| formula | symmetry | system | method | remark | result |
|---|---|---|---|---|---|
| amorphous In-Ga-Zn oxide (In:Ga:Zn = 1:1:2) | - | O atom (of a hydroxyl; neighbours Zn at 2.05 Å (which has 5 O), Zn at 2.06 Å (4 O), In at 2.37 Å (5 O); H at 0.966 Å; 0.97 Å from the defect) at interstitial H (charge +1; as a hydroxyl; nearest metals Zn at 2.5 Å, Zn at 2.6 Å, In at 2.8 Å, Zn at 2.8 Å and Zn at 2.9 Å) | HSE06 ΔSCF on r2SCAN geometries | a learned potential made the glass; without the cell's charged background, about 0.2 eV higher per unit of positive charge | ΔBE(O 1s) relative to the O mean in the defect-free film 1.79 eV |
| low-density amorphous InGaZnO4 (5.53 g/cm³) | - | nearest metal to an H on metal at an O vacancy holding one H (charge -1; with two electrons trapped on metals) | r2SCAN ΔSCF | not checked against measurements; a learned potential made the glass; some sites may ionize in a larger cell; some sites aren't minima in HSE06; some sites include a lasting rearrangement of the glass; most sites are probably less stable than at charge +1 | 1σ of the Ga 2p CLS (N = 14 sites with Ga as that atom) 0.36 eV |
| gas-phase reaction Ir(MeCp)(chd) → Ir(MeCp) + chd | - | chd: 1,3-cyclohexadiene | a collision-limit estimate on r2SCAN-D4//PBE0-D3(BJ) | not checked against measurements | upper-bound log10 k(p→∞) at 200 °C, with k in s⁻¹ -28.8; upper-bound log10 k(p→∞) at 300 °C, with k in s⁻¹ -20.0; upper-bound log10 k(p→∞) at 400 °C, with k in s⁻¹ -13.9 |
| dissociation of adsorbed Ru(CH3C(O)CHC(CH2)O) into Ru* and CH3C(O)CHC(CH2)O* on Ru(10-15) | - | - | RPBE//rev-vdW-DF2 | this method puts whole depositions too far uphill | energy of reaction with all species adsorbed separately 0.41 eV |
| amorphous indium gallium oxide with an atomic In:Ga ratio of 1:2 | - | Ga atom (bonded to 5 O; to 6 O without the defect; 3.82 Å from the defect) at an O vacancy (charge +2; the missing O was bonded to 1 In and 2 Ga; nearest metals In at 1.9 Å, Ga at 2.0 Å, Ga at 2.1 Å, In at 3.3 Å and In at 3.4 Å) | LAK on r2SCAN geometries | such values missed their lab check; a learned potential made the glass; includes a lasting rearrangement of the glass | gallium-71 quadrupolar coupling C_Q -20.9 MHz |
| 4H-silicon carbide | - | defect pair of an oxygen substitutional on carbon and a carbon-site vacancy, 4H polytype, charge +1, spin 1/2, on the hexagonal site of C and the quasi-cubic site of C, about Cs symmetry, nucleus: Si with 2 C at 2.02 to 2.03 Å and 3 Si at 2.35 to 2.63 Å, 2.62 Å from the atom with the most spin | DD-PBE0 on HSE06 geometries | - | spin-up minus spin-down electron count in the atom's Voronoi cell 0.106 electrons |
| bixbyite In2O3 | Ia-3 | Ti on In's site next to interstitial O, charge 0, spin 1/2, on the In site with 6 O at a mean 2.19 Å, about C1 symmetry, nucleus: In with 6 O at 2.12 to 2.27 Å, 2.64 Å from the atom with the most spin | DD-PBE0 on HSE06 geometries | this charge is never the stable one; the isotropic part lacks core polarization | indium-115 isotropic HFC constant -64.2 MHz; ¹¹⁵In anisotropic HF coupling A_aniso (A∥ = A_iso + 2A_aniso) 1.76 MHz |
| perovskite-type SrTiO3 with 1 Sr atom and 1 O atom removed from a cell of 4 formula units | - | most favorable arrangement found, cell and ions relaxed, space group P1, referred to pseudo-cubic axes a ≤ b ≤ c | PBEsol on r2SCAN+rVV10 geometries | this method missed its lab check | ion-clamped dielectric constant in the a direction 5.45; ion-clamped dielectric constant along b 5.05; ε∞ (E ∥ c) 5.21 |
| a-Si3N4 (4.3 NH2/nm², 4.3 NH/nm²) after the reaction N-H* + MoCl5 → N-MoCl4* + HCl | - | reaction MoCl4* + H2 → MoHCl3* + HCl, 1.16 nm² supercell | r2SCAN+rVV10 | its edge-sharing tetrahedra may be unusually reactive; one patch of a glass that a learned potential made; the precursor's own reaction is doubtful; the slab has a lower form | d(Mo–H) of the new bond in the product 1.65 Å |
| solid copper | Fm-3m | etch reaction Cu(s) + H(Me2amd)(g) → Cu(Me2amd)(g) + 0.5 H2(g) (Me2amd = N,N'-dimethylacetamidinate) | rev-vdW-DF2//r2SCAN+rVV10 | only r2SCAN+rVV10 has a lab check's verdict | overall reaction energy per atom removed 2.96 eV |
| a-In–Ga–Zn–O with cation ratio In:Ga:Zn = 3:1:1 | - | O atom (bonded to 3 In and 1 Zn at 1.90 to 2.26 Å), no defects, quench #2 | r2SCAN with semicore states | such values missed their lab check; a learned potential made the glass | ¹⁷O quadrupole coupling constant (C_Q) -1.62 MHz |
| gas-phase ion-pair formation e⁻ + WOF4(OMe2) → WOF4⁻ + Me2O⁺ + e⁻ | - | - | B2GP-PLYP-D3(BJ)//ωB97X-D3(BJ) | not checked against measurements | thermodynamic threshold (T = 0 K) 8.51 eV |
| the reaction RhHCl2* → RhCl2* + H* on Rh(111) | - | - | harmonic transition-state theory on RPBE//rev-vdW-DF2 | - | log10 of the forward rate constant in s⁻¹ at 200 °C 12.9; log10 of the forward rate constant in s⁻¹ at 300 °C 13.0; log10 of the forward rate constant in s⁻¹ at 400 °C 13.0; log10 of the backward rate constant in site⁻¹ s⁻¹ at 300 °C and unit coverages 12.7 |
| GaN (wurtzite), Zn content 16.7% and Si content 16.7% of cation sites | - | fully relaxed, single Ga32Zn8Si8N48 SQS | r2SCAN+rVV10 | - | effective CN of N 3.7; average bond length lav of N 1.901 Å |
| O vacancy with added N near the interface of orthorhombic Hf0.5Zr0.5O2(100) on amorphous SiO2 | - | orthorhombic Hf0.5Zr0.5O2 side, distance to interface 1 = 0.3 Å | TASK | one site in one model; the passivant doesn't stay bonded at the defect; includes a wider rearrangement of the stack; the same calculation in HSE06 missed its lab check | position of the +4/+3 level above the valence-band top of orthorhombic Hf0.5Zr0.5O2 1.07 eV |
| gas-phase reaction SiHMe(OEt)2 → SiHMe(OH)(OEt) + C2H4 | - | - | r2SCAN-D4//PBE0-D3(BJ) | not checked against measurements | molar enthalpy of reaction, Δ_rH_m, at 298 K 62.0 kJ mol⁻¹ |
| alpha-quartz silica | - | defect pair of a sulfur substitutional on oxygen and fluorine at an interstitial site, q = +1 | DFT-r2SCAN | such values missed their lab check; the frozen core may make Si's shifts 10 to 20% too large | initial-state Si 2p BE shift vs. pristine bulk (one atom, 2.3 Å from defect center) 1.60 eV; initial-state Si 2p BE shift vs. pristine bulk (one atom, 2.4 Å from defect center) 1.51 eV; initial-state Si 2p core-level binding-energy shift relative to the perfect crystal (single atom 3.0 Å from the defect center, lower value of the 2 inequivalent sites at that distance) 0.74 eV; initial-state Si 2p core-level binding energy shift relative to the pristine crystal for an atom 3.0 Å from the defect center (higher value of 2 inequivalent site types at that distance) 1.03 eV; initial-state Si 2p BE shift vs. pristine bulk (one atom, 3.1 Å from defect center) 0.91 eV |
| α-AlF3(01-12) at its fivefold site | - | reaction AlBr3* → Al vacancy + AlBr3(g) at a top Al atom (originally bonded to 5 F), 1.92 nm² cell | r2SCAN+rVV10 | not checked against measurements; a state may be metastable | etch product desorption energy 2.82 eV |
| one Zn atom on free-standing pristine monolayer 1T-ZrS2 | - | - | HSE06+rVV10 on r2SCAN+rVV10 geometries | not checked against measurements | through-plane migration barrier across the sheet from the landing site 2.71 eV |
| zincblende indium arsenide | F-43m, #216 | tantalum substitutional on indium | r2SCAN+rVV10 | - | tantalum Bader net charge at a total defect charge of +2 1.58 e; tantalum Bader net charge at a total defect charge of +1 1.46 e |
| pristine TiN(100) | - | reaction [CH3O]* + RuCp2 → C5H5* + [CH3O]Ru(C5H5)* (RuCp2 = bis(cyclopentadienyl)ruthenium) at a full inhibitor layer of trimethoxy(propyl)silane (bound by Si(nPr)(OMe)3 → SiC5H13O2* + CH3O*; 1.7 per nm²), less one molecule per cell,, 1.78 nm² supercell | rev-vdW-DF2//r2SCAN+rVV10 | not checked against measurements; from a constrained structure, not a true saddle; the constraint may raise the top | ΔETS (vs. separated reactants) 2.97 eV; activation barrier relative to the adsorbed state 3.72 eV |
| polar orthorhombic hafnium oxide | Pca2_1, #29 | oxygen interstitial, charge +1, spin 1/2, about C1 symmetry, nucleus: O with 1 O at 1.32 Å and 3 Hf at 2.15 to 2.85 Å, part of the defect, 1.32 Å from the atom with the most spin | PBEsol on HSE06 geometries | this charge is never the stable one; the electron may be partly the host's own | ¹⁷O Fermi contact term -12.7 MHz; anisotropic ¹⁷O hyperfine coupling constant b (A∥ = a + 2b) -50.8 MHz; e²qQ/h for ¹⁷O -13.9 MHz; spin-up minus spin-down electron count in the atom's Voronoi cell 0.291 electrons |
| AlMe2Cl adsorbed on bare Si0.5Ge0.5(100), with buckled dimers (p(2×2)) | - | intact molecule, surface coverage 0.82 nm^-2 | HSE06-D3//r2SCAN+rVV10 | the same calculation in r2SCAN+rVV10 missed its lab check; one random arrangement of the alloy; at best metastable, as a reacted form is lower in r2SCAN+rVV10 | E(adsorbate/surface) − E(surface) − ½E([AlMe2Cl]2) -1.25 eV |
| Mo(110), with half a layer of O in threefold hollows (2×1) | - | surface Mo atom (bonded to O and 10 Mo, and to F of the adsorbate; 1.1 Å below the adsorbate-free surface's top heavy atom; one of 4 alike) beside reacted F2 (split into 2 × F (on Mo)), coverage 0.89 per nm² | r2SCAN ΔSCF on r2SCAN+rVV10 geometries | its lab check passed, but had no case like this; other products may be lower | Mo 3d5/2 XPS peak position on a Fermi-referenced binding-energy scale calibrated with one measured line 228.13 eV; XPS chemical shift of Mo 3d5/2 from the substrate component 0.23 eV; initial-state component of the Mo 3d5/2 binding energy shift with respect to the substrate line 0.36 eV; ΔBE_final(Mo 3d5/2) vs. substrate peak -0.13 eV |
| 10-cation-layer free-standing (11-20) slab of hexagonal wurtzite ZnO (P63mc) | - | 1 O removed per 29 Å² of each surface, with 2 F added in place of each | r2SCAN+rVV10 | not checked against measurements | polar displacement at the film centre normalised to bulk, projected on the bulk polarisation direction 101 %; in-plane polar displacement of cations relative to anions at the film centre (magnitude) 0.629 Å; mid-film cation–anion polar displacement (out-of-plane magnitude) 0.000 Å |
| amorphous gallium zinc oxide (1:1 Ga:Zn) with one O replaced by F | - | charge state +1, F⁻ ion bound to Ga (1.94 Å) and Ga (1.95 Å) | DFT-r2SCAN | a learned potential made the glass | highest harmonic vibrational frequency of the defect atoms (host fixed) 413 cm⁻¹; Bader charge on that F atom -0.79 e |
| single Sc atom on freestanding pristine monolayer 1H-WSe2 | - | - | RPBE on r2SCAN+rVV10 geometries | not checked against measurements; assumes that the spin changes freely | through-plane migration barrier across the sheet from the landing site 1.77 eV |
| AlN(10-10) surface with each top-layer Al capped by one OH and each top-layer N by one H | - | band of the bend of OH bonded to Al (mixed with the Al-O stretch of OH bonded to Al; 6 modes per cell), cell area 0.9 nm² | r2SCAN+rVV10 | not checked against measurements | IR band intensity per simulation cell (electric field along the surface normal) 80 km/mol |
| the gas-phase dissociative electron attachment e⁻ + CF3Cl → CF2Cl + F⁻ | - | - | ωB97M-V//ωB97X-D3(BJ) | not checked against measurements | thermodynamic threshold (T = 0 K) 1.96 eV |
| 2 H added to a Ga vacancy near the interface of a-Al2O3 deposited on a-InGa3Zn2O8 | - | d_int = 2.2 Å (in a-InGa3Zn2O8, from interface #1) | DFT-HSE06 | one site in one model; the defect moves or rebonds away from this site; not checked against measurements | dissociation energy into 2 separate interstitial H atoms 5.5 Å into amorphous InGa3Zn2O8 (positive if bound), Fermi level at the conduction band minimum of amorphous InGa3Zn2O8 1.03 eV |
| Sr-doped polar orthorhombic ZrO2 (Pca2₁) with Sr on 3.12% of cation sites and charge-compensating vacancies on 1.56% of O sites | - | Zr31SrO63 SQS (one configuration), (111) film strained biaxially by +3%, collective polarization reversal with role reversal of polar and spacer layers | r2SCAN+rVV10 | - | average anion displacement during polarization switching, measured against the cations 0.442 Å; average effective charge carried by an anion during switching -1.97 e |
| reaction (1/2) Mn2(CO)10(cr) → MnC5O5(g) | - | molecular solid, C2/c, 2 f.u. per primitive cell | r2SCAN-D4//rev-vdW-DF2 | the same calculation in rev-vdW-DF2 missed its lab check on differences between like compounds | sublimation energy excluding zero-point and thermal contributions 126.8 kJ mol⁻¹; ΔH_sub(298 K) 120.3 kJ mol⁻¹ |